Computed values

[r2SCAN] AsPO5 (P212121, No. 19): crystal density = 3.92 g/cm³, energy above the lowest-energy combination of other phases = -76 meV atom⁻¹, energy of cohesion = 4.67 eV per atom
[r2SCAN] Al4C2SeS (P3m1, No. 156): crystal density = 3.06 g/cm³, energy above the lowest-energy combination of other phases = -11 meV atom⁻¹, energy of cohesion = 5.04 eV per atom
[r2SCAN] YNi4Zn8 (I4/mmm, No. 139): crystal density = 7.89 g/cm³, energy of cohesion = 2.96 eV per atom, total DOS at the Fermi energy = 0.503 per eV per atom
[r2SCAN] Ca8Ni (Fm-3m, No. 225): crystal density = 1.81 g/cm³, energy above the lowest-energy combination of other phases = 14 meV atom⁻¹, energy of cohesion = 2.39 eV per atom, total DOS at the Fermi energy = 0.93 per eV per atom
[r2SCAN] Bi3RuO7 (C2221, No. 20): crystal density = 8.90 g/cm³, energy above the lowest-energy combination of other phases = 14 meV atom⁻¹, energy of cohesion = 4.24 eV per atom
[r2SCAN] TiWZn (P4/nmm, No. 129): crystal density = 10.49 g/cm³, energy above the lowest-energy combination of other phases = 135 meV atom⁻¹, energy of cohesion = 4.77 eV per atom, total DOS at the Fermi energy = 0.68 per eV per atom
[r2SCAN+U] gahnite (zinc aluminate): crystal density = 4.62 g/cm³, energy above the lowest-energy combination of other phases = -66 meV atom⁻¹; vs expt.: density = 4.6083 g/cm³ (gahnite, X-ray density)
[r2SCAN] AgZnGaS3 (Cm, No. 8): crystal density = 4.50 g/cm³, energy above the lowest-energy combination of other phases = 22 meV atom⁻¹, energy of cohesion = 3.40 eV per atom
[r2SCAN] Zr5Sn3N (P63/mcm, No. 193): crystal density = 7.67 g/cm³, energy above the lowest-energy combination of other phases = -14 meV atom⁻¹, energy of cohesion = 5.73 eV per atom, total DOS at the Fermi energy = 0.50 per eV per atom
[r2SCAN] spinel magnesium scandium sulfide: crystal density = 2.66 g/cm³, energy above the lowest-energy combination of other phases = -14 meV atom⁻¹, energy of cohesion = 5.15 eV per atom
[r2SCAN] potassium metathioborate (R-3c, No. 167): crystal density = 1.90 g/cm³, energy above the lowest-energy combination of other phases = -51 meV atom⁻¹, energy of cohesion = 4.26 eV per atom
[r2SCAN] Hf3Co2Si3 (Cmcm, No. 63): crystal density = 10.22 g/cm³, energy above the lowest-energy combination of other phases = 13 meV atom⁻¹, energy of cohesion = 6.16 eV per atom, total DOS at the Fermi energy = 0.50 per eV per atom
[r2SCAN] Sc4Ag3Ga (Im-3m): crystal density = 6.05 g/cm³, energy above the lowest-energy combination of other phases = 9 meV atom⁻¹, energy of cohesion = 3.82 eV per atom, total DOS at the Fermi energy = 0.43 per eV per atom
[r2SCAN] BaLu2O4 (Pnma, No. 62): crystal density = 8.82 g/cm³, energy above the lowest-energy combination of other phases = -1 meV atom⁻¹, energy of cohesion = 6.73 eV per atom
[r2SCAN] Gd5Ru2O12 (C2/m, No. 12): crystal density = 7.59 g/cm³, energy above the lowest-energy combination of other phases = -29 meV atom⁻¹, energy of cohesion = 6.44 eV per atom
[r2SCAN+U] CaFe3O5 (Cmcm, No. 63): crystal density = 4.95 g/cm³, energy above the lowest-energy combination of other phases = -3 meV atom⁻¹
[r2SCAN+U+rVV10] MnHfCl6 (P-31c, No. 163): crystal density = 3.64 g/cm³, energy above the lowest-energy combination of other phases = -16 meV atom⁻¹
[r2SCAN] silver: crystal density = 10.36 g/cm³, energy above the lowest-energy combination of other phases = 2 meV atom⁻¹, energy of cohesion = 2.87 eV per atom, total DOS at the Fermi energy = 0.26 per eV per atom; vs expt.: density = 10.5 g/cm³ (bulk), cohesive energy = 284.6 kJ/mol, or 2.95 eV per atom (fcc)
[r2SCAN] Sr5Nb5O17 (Pnnm, No. 58): crystal density = 5.26 g/cm³, energy above the lowest-energy combination of other phases = -2 meV atom⁻¹, energy of cohesion = 6.50 eV per atom, total DOS at the Fermi energy = 0.14 per eV per atom
[r2SCAN] Mg2Rh3Al (Cmmm, No. 65): crystal density = 7.53 g/cm³, energy above the lowest-energy combination of other phases = 2 meV atom⁻¹, energy of cohesion = 4.64 eV per atom, total DOS at the Fermi energy = 0.35 per eV per atom
[r2SCAN] BaMnAsF (P4/nmm, No. 129): crystal density = 5.44 g/cm³, energy above the lowest-energy combination of other phases = -30 meV atom⁻¹, energy of cohesion = 4.48 eV per atom
[r2SCAN] Sc5Te5Se (C2/m, No. 12): crystal density = 5.38 g/cm³, energy above the lowest-energy combination of other phases = 58 meV atom⁻¹, energy of cohesion = 4.54 eV per atom, total DOS at the Fermi energy = 0.48 per eV per atom
[r2SCAN] Na2Lu2B2TeO10 (P21/c, No. 14): crystal density = 5.91 g/cm³, energy above the lowest-energy combination of other phases = -27 meV atom⁻¹, energy of cohesion = 5.80 eV per atom
[r2SCAN] BaAg2Zn3 (P6/mmm): crystal density = 7.22 g/cm³, energy above the lowest-energy combination of other phases = 70 meV atom⁻¹, energy of cohesion = 2.20 eV per atom, total DOS at the Fermi energy = 0.48 per eV per atom